DFT results

With PBEsol, we obtain for a K2NaZnF6(110) slab [Fm-3m, cubic] (film thickness 11.7 Å) a surface energy of 0.39 J/m².
Calculations on an InGa2P2Sb(010) slab [Cm, monoclinic] (film thickness 4.1 Å) with vdW-DF (remark: doubtful: it includes the strain energy of another functional's geometry) yield a surface energy of 0.46 J/m².